According to r2SCAN meta-GGA, the (112) surface of HfCoGe (Pnma) has a work function of 4.33 eV.
According to r2SCAN meta-GGA, the (10-11) surface of CrN2 (P63/mmc) (no spin) has a work function of 4.36 eV.
According to r2SCAN+rVV10, the (10-1) facet of monoclinic Cu2 Sc1 Te3 (C2/m) has a work function of 5.11 eV.
According to DFT (PBEsol), the (100) facet of orthorhombic Al6 Co1 (Cmcm) (spin polarization neglected) has a work function of 4.23 eV.
According to r2SCAN meta-GGA, the (150) facet of naldrettite (Pd2Sb) has a work function of 4.68 eV.
At the r2SCAN meta-GGA level, the (111) facet of A15 Ti3Pt shows a work function of 3.59 eV.
According to r2SCAN meta-GGA, the (310) facet of tetragonal B2 Cr1 Ta2 (P4/mbm) (spin polarization neglected) has a work function of 4.45 eV.
According to r2SCAN meta-GGA, the (116) surface of HoFe2B2 (I4/mmm) has a work function of 3.36 eV.
According to r2SCAN meta-GGA, the (133) facet of orthorhombic Ir1 Nb5 (Cmmm) has a work function of 3.84 eV.
According to r2SCAN+rVV10, the (101) facet of monoclinic As1 Hg1 Sb1 Sn3 (P21/m) has a work function of 4.46 eV.
According to r2SCAN+rVV10, the (101) facet of orthorhombic Ba2 Bi3 (Immm) has a work function of 3.07 eV.
According to DFT (PBEsol), the (101) facet of orthorhombic Co1 Ga4 Sr1 (Pmma) (spin polarization neglected) has a work function of 3.41 eV.
At the r2SCAN meta-GGA level, the (113) facet of tetragonal ordered Hf0.5Ti0.5Ir3 (P4/mmm) shows a work function of 4.71 eV.
At the r2SCAN meta-GGA level, the (210) facet of tetragonal As2 Er1 Ni4 (P42/mnm) (spin polarization neglected) shows a work function of 3.79 eV.
At the r2SCAN meta-GGA level, the (010) facet of monoclinic As1 Co2 Ge1 (P21/c) (spin polarization neglected) shows a work function of 4.75 eV.
At the r2SCAN meta-GGA level, the (110) facet of orthorhombic B4 Th1 W1 (Cmmm) shows a work function of 3.89 eV.
At the r2SCAN+rVV10 level, the (130) facet of orthorhombic In2 Mg1 Sr1 (Cmcm) shows a work function of 3.32 eV.
At the r2SCAN+rVV10 level, the (010) facet of orthorhombic Nb1 Se5 (Cmcm) shows a work function of 4.44 eV.
According to DFT (PBEsol), the (111) facet of orthorhombic B6 Cr2 V3 (Cmmm) (spin polarization neglected) has a work function of 4.88 eV.
At the r2SCAN meta-GGA level, the (01-12) facet of trigonal Nb2 Ta6 Ti1 (P-3m1) shows a work function of 4.34 eV.
At the r2SCAN meta-GGA level, the (120) facet of orthorhombic Dy11 In9 Ni4 (Cmmm) (spin polarization neglected) shows a work function of 3.63 eV.
According to r2SCAN meta-GGA, the (112) facet of orthorhombic Ba1 Pt1 Zn2 (Cmcm) has a work function of 2.78 eV.
At the r2SCAN meta-GGA level, the (0001) facet of rhombohedral Hf1 La6 O12 (R-3) shows a work function of 5.45 eV.
At the r2SCAN meta-GGA level, the (311) surface of Zr5N2 (C2/c) shows a work function of 3.32 eV.
At the r2SCAN meta-GGA level, the (212) facet of tetragonal Al2 Hf1 Zn1 (P4/mmm) shows a work function of 4.21 eV.
According to r2SCAN meta-GGA, the (22-1) surface of Ti5O2 (C2/c) has a work function of 3.88 eV.
According to r2SCAN meta-GGA, the (31-2) facet of monoclinic Hf3 N4 Sc2 (C2/m) has a work function of 2.81 eV.
According to r2SCAN meta-GGA, the (11-20) facet of trigonal Cu1 Ga3 Hf2 (P3m1) has a work function of 4.44 eV.
At the r2SCAN meta-GGA level, the (013) facet of orthorhombic C2 Ga1 V5 (Immm) shows a work function of 3.87 eV.
According to r2SCAN meta-GGA, the (11-26) facet of hexagonal B6 Hf2 Ta1 (P6/mmm) has a work function of 4.10 eV.
At the r2SCAN meta-GGA level, the (103) facet of orthorhombic Ir1 Ni1 Zr1 (Imma) (spin polarization neglected) shows a work function of 4.14 eV.
At the DFT (PBEsol) level, the (101) surface of MgCrB4 (Pbam) shows a work function of 4.24 eV.